Calculated properties

Within PBEsol, the (100) surface of Nb4CrN5 (I4/m) (6.9 Å film) is found to have a work function φ of 3.33 eV. Within PBEsol, the Fe(In) defect (site 3 of 6) in In₃PAs₂ (Pm) (4.17% Fe-doped) (remark: doubtful: the moment doesn't fit the electron count, so bands are partly filled on this k-mesh) is found to have a total spin moment ms of the cell of 4.482 μB and a maximum atom-resolved spin moment of 3.115 μB. Within mBEEF, Zr3RuLi2 (P4/mmm) is found to have a computed Eg of 0.00 eV. Within r2SCAN+D3(BJ), AlPSiS (P3m1) is found to have an electron band mass of 0.52 m0. ordered Zr₀.₅Ti₀.₅AsTe (Imm2) was studied in r2SCAN+rVV10, where its mean density of states in a window of roughly ±0.4 eV centred on EF equals 0.208 states/eV per atom. Within MGGAC, a (110) film of Y-Au-Cu-In compound YAuCuIn (~10 Å thick, outermost Au replaced by Pt) (remark: doubtful) is found to have a mean density of states in a window of roughly ±0.2 eV centred on EF of 0.557 states/eV per atom. Within r2SCAN, the Sb(Al)⁰ defect (next to 3 As and 1 Sb) in ordered Ga₀.₅Al₀.₅As₀.₅Sb₀.₅ (R3m) (32-atom supercell, elemental reference states) (remark: doubtful) is found to have a defect formation enthalpy ΔHf of 2.26 eV. The O(N) defect in LaRh₂Si₂N (I4/mmm) (1 of 5 replaced) was studied in PBEsol, where its substitution energy E_sub equals -1.92 eV. the Zr-Fe-Pt compound Zr₅FePt₂ (Pbam) was studied in PBEsol, where its mean density of states in a window of roughly ±0.4 eV centred on EF equals 1.001 states/eV per atom, its Voigt–Reuss–Hill shear modulus equals 24.29 GPa, its Young's modulus E in the Hill approximation equals 68.72 GPa, its VRH Poisson's ratio equals 0.415, its polycrystalline longitudinal sound velocity equals 4.129 km s⁻¹ and its transverse sound velocity vt of the polycrystalline aggregate equals 1.576 km s⁻¹. barium strontium titanium oxide (Ba₃Sr₃TiO₈) (C2/m) was studied in rigid-ion Morse (force field) (remark: doubtful: the cell and its end members may not have kept one structure), where its Sr₆TiO₈–Ba₆TiO₈ mixing energy (Fm3̄m endmembers as reference) equals 21.27 meV per atom. Within r2SCAN+D3(BJ), a neutral Sb-on-In antisite (site 3 of 5) in In5GaP4Sb2 (P3m1) (36-atom cell, from the pure elements) is found to have a defect formation enthalpy ΔHf of 1.77 eV. Within r2SCAN+rVV10, potassium chromium telluride (KCrTe₂) (R3̄m) is found to have a maximum atom-resolved spin moment of 3.378 μB. The Sn(Ge) defect (site 2 of 3) in titanium niobium germanide (Ti₃Nb₃Ge₄) (C2) (1 of 12 replaced) was studied in r2SCAN, where its lattice parameter along the a axis equals 9.681 Å, its unit cell dimension b equals 9.722 Å, its cell length c equals 3.521 Å, its ⟨d⟩ from the doped site to its 9 NNs equals 2.747 Å and its volumetric strain based on volume per atom equals 1.646 %. Within r2SCAN, the Au(Ga) defect (4-fold site) in Sr-Zn-Ga-Al compound Sr₂ZnGa₃Al₄ (P4̄m2) (1 of 12 replaced) is found to have a substitution energy E_sub of -0.65 eV. Within r2SCAN, calcium zirconium oxide (Ca₂Zr₃O₈) (C2/m) is found to have a minimum interatomic distance of 2.046 Å. cobalt nickel indium antimonide (CoNi₂InSb) (P6̄m2) was studied in SevenNet-0 (machine-learned potential), where its c44 equals 24.30 GPa, its VRH Poisson's ratio equals 0.400, its polycrystalline longitudinal sound velocity equals 4.489 km s⁻¹, its transverse sound velocity vt of the polycrystalline aggregate equals 1.832 km s⁻¹ and its ΘD (elastic) equals 246.6 K.